Calculated properties

[PET-OMat-S (machine-learned potential)] LiAlGe (P4/nmm, tetragonal) (remark: without LO-TO splitting): maximum zone-center phonon frequency (no LO-TO splitting) = 330 cm⁻¹